DFT results

Ir2S3 (space group Pbcn, No. 60) was studied in HSEsol, where its calculated band gap equals 1.81 eV.